Computed values

CdSb4Se7 (P-3m1) / r2SCAN+rVV10 / formation enthalpy -0.34 eV atom⁻¹
rhombohedral SnGeSe2 (R3m, No. 160) / r2SCAN+rVV10 / formation enthalpy -0.30 eV atom⁻¹
orthorhombic Ge2ON2 (Cmc2_1, No. 36) / r2SCAN+rVV10 / formation enthalpy -0.70 eV atom⁻¹
triclinic Ir7GaBi8O32 (P1, No. 1) / r2SCANh / formation enthalpy -1.00 eV atom⁻¹
Ag2HgGeTe3S (Cm) / HSE06+D3 / formation enthalpy -0.13 eV atom⁻¹
tetragonal FeCsAs (P4/nmm, No. 129) / r2SCAN+rVV10 / formation enthalpy -0.36 eV atom⁻¹
monoclinic C4O2S4 (P2_1/c, No. 14) / r2SCAN+rVV10 / formation enthalpy -0.15 eV atom⁻¹
Cd2GeO4 (Pnma) / r2SCAN / formation enthalpy -1.50 eV atom⁻¹
LiCo2S4 (Fd-3m) / r2SCAN / formation enthalpy -0.64 eV atom⁻¹
tetragonal Pd6CrTe2 (I-4m2, No. 119) / r2SCAN / formation enthalpy -0.22 eV atom⁻¹
IrCd7In16Ge8As32 (Fmm2) / r2SCAN+rVV10 / formation enthalpy -0.21 eV atom⁻¹
orthorhombic InMg2SbN4 (Pmn2_1, No. 31) / r2SCAN+rVV10 / formation enthalpy -0.49 eV atom⁻¹
hexagonal Y3GeN2 (P6_3/mmc, No. 194), non-spin-polarized / r2SCAN+rVV10 / formation enthalpy -1.58 eV atom⁻¹
orthorhombic NbTaS4 (Pmmn, No. 59) / r2SCAN+D4 / formation enthalpy -1.23 eV atom⁻¹
Gd2CoGe2 (C2/m) / r2SCAN / formation enthalpy -0.73 eV atom⁻¹
CuCdIn4 (P4/mcc) / r2SCAN / formation enthalpy 0.00 eV atom⁻¹
cubic Mo24W7Sc (Fm-3m, No. 225) / r2SCAN / formation enthalpy 0.00 eV atom⁻¹
monoclinic Cr4Sn3RuP8O32 (Cm, No. 8) / HSE06 / formation enthalpy -2.07 eV atom⁻¹
tetragonal NbON (I4_1md, No. 109) / r2SCAN+rVV10 / formation enthalpy -1.94 eV atom⁻¹
orthorhombic Nb8RaO14 (Pbam, No. 55) / r2SCAN / formation enthalpy -2.76 eV atom⁻¹
trigonal AlZr3C2 (P-3m1, No. 164) / r2SCAN+rVV10 / formation enthalpy -0.86 eV atom⁻¹
Mg2ZrO4 (P4122) / HSE06 / formation enthalpy -3.09 eV atom⁻¹
orthorhombic Ni5CaB2 (Immm, No. 71) / r2SCAN / formation enthalpy -0.30 eV atom⁻¹
double perovskite TaInBa2O6 / r2SCAN / formation enthalpy -2.98 eV atom⁻¹
ZnAl2O4 spinel (Fd-3m) / r2SCAN+U / formation enthalpy -2.98 eV atom⁻¹; vs experimental value: formation enthalpy = -2071.1 kJ/mol (cubic, 298 K)
monoclinic GaCo3FeDy (P2/m, No. 10) / r2SCAN / formation enthalpy -0.27 eV atom⁻¹
monoclinic Pt4Y3Ge6 (P2_1/m, No. 11) / r2SCAN / formation enthalpy -0.94 eV atom⁻¹
monoclinic Hf7TiC16N32 (C2, No. 5) / r2SCANh / formation enthalpy -0.60 eV atom⁻¹
trigonal Cu2OsHf3 (P-3m1, No. 164) / PBEsol / formation enthalpy -0.32 eV atom⁻¹
cubic MoCaSrBaO6 (F-43m, No. 216) / HSE06 / formation enthalpy -2.68 eV atom⁻¹
orthorhombic GaY6Si2 (Immm, No. 71) / r2SCAN / formation enthalpy -0.61 eV atom⁻¹
Tm2S3 (P21/m) / r2SCAN / formation enthalpy -2.39 eV atom⁻¹